Rb3Bi2NpSe6 (C2/m) by r2SCAN+rVV10 -> ⟨q_Bader⟩(Rb) 0.78 e, ⟨q_Bader⟩(Bi) 1.19 e, ⟨q_Bader⟩(Np) 1.80 e, ⟨q_Bader⟩(Se) -1.09 e